Simulation summary

We ran PBE0-D4//rev-vdW-DF2 on gaseous AlC12H26NO3 in the saturated vapor over solid Al2(C11H23NO3)2(Me)2 (C11H23NO3 has SMILES COCCN(CC(C)(C)[O-])CC(C)(C)[O-]) (molecular crystal, space group P-1, 1 formula unit per primitive cell) (remark: the same calculation in rev-vdW-DF2 missed its lab check on differences between like compounds; melting and decomposition are ignored; this method overstates metal-organics' vapor pressures, on average over tenfold) and found that its mole fraction at the temperature giving a vapor pressure of 1 Torr is 6.1e-05. When gaseous Ga2(C11H23NO3)2(Me)2 in the saturated vapor over solid Ga2(C11H23NO3)2(Me)2 (C11H23NO3 has SMILES COCCN(CC(C)(C)[O-])CC(C)(C)[O-]) (P-1 molecular crystal, 1 f.u. per primitive unit cell, hypothetical packing using the Al analogue as template) is calculated with r²SCAN-D4//rev-vdW-DF2 (remark: the same calculation in rev-vdW-DF2 missed its lab check on differences between like compounds; melting and decomposition are ignored; this method overstates metal-organics' vapor pressures, on average over tenfold), the mole fraction at the temperature giving a vapor pressure of 1 Torr is 0.90. When gaseous CuC8H17N2 in the saturated vapor over solid Cu2(iPr-amd)2 (molecular crystal, space group C2/c, 4 formula units per primitive cell) is calculated with r²SCAN-D4//rev-vdW-DF2 (remark: the same calculation in rev-vdW-DF2 missed its lab check on differences between like compounds; melting and decomposition are ignored; this method overstates metal-organics' vapor pressures, on average over tenfold; a very soft mode may overstate the entropy and pressure), the mole fraction at the temperature giving a vapor pressure of 1 Torr is 1.2e-20. When gaseous TiC8Cl3H17N2 in the saturated vapor over solid Ti2(iPr-amd)2Cl6 (P21/c phase, molecular solid, 2 formula units in each primitive cell) is calculated with r²SCAN+rVV10//rev-vdW-DF2 (remark: the same calculation in rev-vdW-DF2 missed its lab check on differences between like compounds; melting and decomposition are ignored), the mole fraction at the temperature giving a vapor pressure of 1 Torr is 1. We ran r²SCAN-D4//rev-vdW-DF2 on gaseous MgC17H33NO3 in the saturated vapor over solid Mg2(thd)2(dmamp)2 (molecular crystal, space group P-1, 1 formula unit per primitive cell) (remark: the same calculation in rev-vdW-DF2 missed its lab check on differences between like compounds; melting and decomposition are ignored; this method overstates metal-organics' vapor pressures, on average over tenfold; a very soft mode may overstate the entropy and pressure) and found that its mole fraction at the temperature giving a vapor pressure of 1 Torr is 9.2e-10.